{"formula": "Be2HgZn3Te6", "sg": "Cm", "case": "neutral vacancy on the zinc sublattice (site 3 of 3), 36-atom cell, from the pure elements", "xc": "r2SCAN", "ΔEf [eV]": 2.3}